{"compound": "Cs2Au3TlSb2", "space_group": "P-3m1", "method": "DFT-PBEsol", "formation energy per atom [eV atom⁻¹]": -0.3}
{"compound": "AuSnSb", "space_group": "P2₁3", "system": "spin-restricted", "method": "DFT-r2SCAN", "formation energy per atom [eV atom⁻¹]": -0.1}
{"compound": "Pd2PtIn", "space_group": "I4/mmm", "method": "DFT-r2SCAN", "formation energy per atom [eV atom⁻¹]": -0.5}
{"compound": "Ni₅Ga₆", "space_group": "P3̄m1", "method": "DFT-r2SCAN", "formation energy per atom [eV atom⁻¹]": -0.4}